First-principles data

We ran TDDFT on the F centre (PBE0, in an embedded cluster) on Mg₂SeS in Pnma, no. 62 and found that its mean energy of the F centre's absorption band by TDDFT is 3.09 eV, its photon energy of the lowest part of the F centre's band by TDDFT is 2.60 eV and its splitting of the F centre's band by TDDFT is 0.90 eV.